According to r2SCAN, Mg2Ir5AlB2 [P4/mbm] has a formation energy from the elements of -0.7 eV per atom. At the r²SCAN+U level, Ba24Mn7O36(AsO4) [Imm2] shows a formation energy from the elements of -2.6 eV per atom. At the r2SCAN level, Y5MgAl3 [P63/mcm] shows a formation energy from the elements of -0.3 eV per atom. At the r²SCAN+rVV10 level, MgZn2S3 [Cc] shows a formation energy from the elements of -1.2 eV per atom. According to r2SCAN, TbPd5Sb [P4/mmm] has a formation energy from the elements of -0.7 eV per atom. At the r²SCAN+U level, Cu7Cr8SbO32 [P-1] shows a formation energy from the elements of -1.4 eV per atom. According to r²SCANh, Sr6SnO8 [Fm-3m] has a formation energy from the elements of -2.8 eV per atom. According to r2SCAN, RbB3O5 [P212121] has a formation energy from the elements of -2.6 eV per atom.